formula; case; method; remark; initial-state Ga 1s binding-energy shift (relative to its element's mean in the defect-free film) [eV]; initial-state Ga 1s binding-energy shift (relative to the same atom without the defect) [eV]
a-In–Ga–Zn–O with cation ratio In:Ga:Zn = 1:4:1; "Ga atom (bonded to 5 O; 3.58 Å from the defect) at interstitial H (charge +1; as a hydroxyl; nearest metals Zn at 2.4 Å, Ga at 2.6 Å, In at 2.7 Å, Ga at 2.9 Å and Ga at 3.3 Å)"; r²SCAN; "not checked against measurements; a learned potential made the glass; without the cell's charged background, about 0.2 eV higher per unit of positive charge; with the core hole its sign may differ"; -0.02; -0.04
amorphous Ga-Zn oxide (Ga:Zn = 1:2); "Ga atom (bonded to 4 O; 3.99 Å from the defect) at an O vacancy (charge +2; the missing O was bonded to 4 Zn; nearest metals Zn at 2.2 Å, Zn at 2.6 Å, Zn at 2.8 Å, Ga at 3.1 Å and Zn at 3.3 Å)"; r²SCAN; "not checked against measurements; a learned potential made the glass; includes a lasting rearrangement of the glass; without the cell's charged background, about 0.2 eV higher per unit of positive charge; with the core hole its sign may differ"; -0.07; 0.20
a-In–Ga–Zn–O with cation ratio In:Ga:Zn = 1:2:1; "Ga atom (neighbours O at 1.79, 1.84 and 1.91 Å; H at 1.61 Å; nearest metal Ga at 2.82 Å; 1.61 Å from the defect) at an O vacancy holding one H (charge +1; as H on metal; the missing O was bonded to 1 In and 2 Ga; nearest metals Ga at 1.9 Å, In at 2.1 Å, Ga at 2.4 Å, Zn at 2.8 Å and In at 3.6 Å)"; r²SCAN; "not checked against measurements; a learned potential made the glass; without the cell's charged background, about 0.2 eV higher per unit of positive charge; with the core hole its sign may differ"; 0.62; 0.40
a-Ga-Zn-O (cation ratio Ga:Zn = 5:1); "Ga atom (bonded to 4 O; to 5 O without the defect; 2.57 Å from the defect) at interstitial H (charge -1; as H on metal; nearest metals Ga at 1.6 Å, Ga at 2.6 Å, Ga at 2.7 Å, Ga at 2.8 Å and Zn at 2.9 Å)"; r²SCAN; "not checked against measurements; a learned potential made the glass; usually not the lowest form at this charge; without the cell's charged background, about 0.2 eV higher per unit of positive charge; with the core hole its sign may differ"; 0.30; 0.56
a-In-Ga-O (cation ratio In:Ga = 1:2); "Ga atom (neighbours O at 1.85, 1.89 and 1.94 Å; H at 1.56 Å; nearest metal In at 3.02 Å; 1.56 Å from the defect) at an O vacancy holding one H (charge +1; as H on metal; the missing O was bonded to 3 Ga; nearest metals Ga at 1.6 Å, Ga at 2.8 Å, Ga at 2.9 Å, In at 3.1 Å and Ga at 3.5 Å)"; r²SCAN; "not checked against measurements; a learned potential made the glass; without the cell's charged background, about 0.2 eV higher per unit of positive charge; with the core hole its sign may differ"; 0.03; -0.05
amorphous Ga2O3; "Ga atom (bonded to 4 O; 3.51 Å from the defect) at an O vacancy (charge +2; the missing O was bonded to 4 Ga; nearest metals Ga at 2.0 Å, Ga at 2.1 Å, Ga at 2.5 Å, Ga at 2.7 Å and Ga at 3.1 Å)"; r²SCAN; "not checked against measurements; a learned potential made the glass; without the cell's charged background, about 0.2 eV higher per unit of positive charge; with the core hole its sign may differ"; 0.17; 0.24
a-In-Ga-O (cation ratio In:Ga = 1:5); "Ga atom (bonded to 4 O; 3.41 Å from the defect) at an O vacancy with two H 3.9 and 4.1 Å away (charge 0; as two H on metals; the missing O was bonded to 3 Ga; the metals nearest to the vacant site are Ga at 2.1 Å, Ga at 2.1 Å, Ga at 2.8 Å, Ga at 2.9 Å and Ga at 2.9 Å)"; r²SCAN; "not checked against measurements; a learned potential made the glass; includes a lasting rearrangement of the glass; with the core hole its sign may differ"; 0.56; 0.32
a-Ga-Zn-O (cation ratio Ga:Zn = 1:1); "Ga atom (bonded to 4 O; 3.77 Å from the defect) at an O vacancy holding one H (charge -1; as H on metal; the missing O was bonded to 2 Ga and 1 Zn; nearest metals Ga at 1.2 Å, Ga at 1.7 Å, Zn at 2.7 Å, Ga at 3.5 Å and Zn at 3.6 Å)"; r²SCAN; "not checked against measurements; a learned potential made the glass; metals trap two of the electrons; without the cell's charged background, about 0.2 eV higher per unit of positive charge; with the core hole its sign may differ"; -0.30; -0.04
a-Ga-Zn-O (cation ratio Ga:Zn = 2:1); "Ga atom (bonded to 4 O; 3.51 Å from the defect) at an O vacancy (charge +2; the missing O was bonded to 2 Ga and 1 Zn; nearest metals Zn at 1.9 Å, Ga at 1.9 Å, Ga at 3.0 Å, Zn at 3.3 Å and Ga at 3.5 Å)"; r²SCAN; "not checked against measurements; a learned potential made the glass; without the cell's charged background, about 0.2 eV higher per unit of positive charge; with the core hole its sign may differ"; 0.29; 0.48
a-In–Ga–Zn–O with cation ratio In:Ga:Zn = 2:3:1; "Ga atom (bonded to 4 O; 2.57 Å from the defect) at interstitial H (charge +1; as a hydroxyl; nearest metals Ga at 2.5 Å, Ga at 2.6 Å, Ga at 2.6 Å, Zn at 2.7 Å and In at 2.8 Å)"; r²SCAN; "not checked against measurements; a learned potential made the glass; without the cell's charged background, about 0.2 eV higher per unit of positive charge; with the core hole its sign may differ"; 0.35; 0.32
a-In-Ga-O (cation ratio In:Ga = 1:1); "Ga atom (bonded to 4 O; 3.70 Å from the defect) at an O vacancy holding one H (charge +1; as H on metal; the missing O was bonded to 3 Ga; nearest metals Ga at 1.7 Å, Ga at 2.0 Å, Ga at 2.3 Å, Ga at 3.3 Å and In at 3.5 Å)"; r²SCAN; "not checked against measurements; a learned potential made the glass; without the cell's charged background, about 0.2 eV higher per unit of positive charge; with the core hole its sign may differ"; 0.37; 0.23
a-In-Ga-O (cation ratio In:Ga = 2:1); "Ga atom (bonded to 5 O; to 4 O without the defect; 3.77 Å from the defect) at interstitial H (charge -1; as H on metal; nearest metals Ga at 1.5 Å, In at 2.5 Å, Ga at 2.6 Å, Ga at 3.1 Å and In at 3.4 Å)"; r²SCAN; "not checked against measurements; a learned potential made the glass; usually not the lowest form at this charge; includes a lasting rearrangement of the glass; without the cell's charged background, about 0.2 eV higher per unit of positive charge; with the core hole its sign may differ"; 0.23; 0.01
a-In–Ga–Zn–O with cation ratio In:Ga:Zn = 1:3:2; "Ga atom (bonded to 4 O; 3.90 Å from the defect) at an O vacancy holding two H (charge +2; as one H on metal and a hydroxyl; the missing O was bonded to 1 Ga and 3 Zn; nearest metals Zn at 1.8 Å, Zn at 1.9 Å, Ga at 2.2 Å, Zn at 2.9 Å and Ga at 3.3 Å)"; r²SCAN; "not checked against measurements; a learned potential made the glass; without the cell's charged background, about 0.2 eV higher per unit of positive charge; with the core hole its sign may differ"; -0.19; -0.10
a-In–Ga–Zn–O with cation ratio In:Ga:Zn = 2:1:1; "Ga atom (bonded to 4 O; 3.43 Å from the defect) at an O vacancy holding one H (charge -1; as H on metal; the missing O was bonded to 1 In, 1 Ga and 1 Zn; nearest metals Ga at 1.5 Å, In at 1.9 Å, Zn at 2.4 Å, Ga at 3.4 Å and Ga at 3.6 Å)"; r²SCAN; "not checked against measurements; a learned potential made the glass; it may ionize in a larger cell; metals trap two of the electrons, and in HSE06 such forms are almost never as stable as charge +1; without the cell's charged background, about 0.2 eV higher per unit of positive charge; with the core hole its sign may differ"; 0.10; 0.01
amorphous In-Ga-Zn oxide (In:Ga:Zn = 1:3:6); "Ga atom (bonded to 5 O; 2.37 Å from the defect) at interstitial H (charge +1; as a hydroxyl; nearest metals Ga at 2.4 Å, Ga at 2.5 Å, Zn at 2.6 Å, Zn at 2.7 Å and Ga at 2.9 Å)"; r²SCAN; "not checked against measurements; a learned potential made the glass; without the cell's charged background, about 0.2 eV higher per unit of positive charge; with the core hole its sign may differ"; 0.40; 0.48
amorphous InGaZnO4; "Ga atom (bonded to 5 O; 3.16 Å from the defect) at an O vacancy with one H 2.3 Å away (charge -1; as H on metal; the missing O was bonded to 3 In and 1 Ga; the metals nearest to the vacant site are In at 1.9 Å, In at 1.9 Å, Ga at 2.1 Å, In at 2.6 Å and Ga at 3.6 Å)"; r²SCAN; "not checked against measurements; a learned potential made the glass; it may ionize in a larger cell; metals trap two of the electrons, and in HSE06 such forms are almost never as stable as charge +1; without the cell's charged background, about 0.2 eV higher per unit of positive charge; with the core hole its sign may differ"; -0.07; 0.11